Simulation summary

formula  system  functional  remark  gain of s electrons in the atom's sphere (relative to the same atom without the defect)
a-InGaZnO₄  In atom (with a share of the trapped electrons; neighbours O at 2.24, 2.32, 2.33 and 2.45 Å; nearest metal Ga at 3.06 Å; 3.96 Å from the defect) at an O vacancy holding one H (charge -1; as H on metal; the missing O was bonded to 2 In and 1 Ga; nearest metals Ga at 2.1 Å, Ga at 2.3 Å, In at 2.6 Å, In at 2.8 Å and In at 3.5 Å)  r²SCAN  a learned potential made the glass; it may ionize in a larger cell; metals trap two of the electrons, and in HSE06 such forms are almost never as stable as charge +1  0.29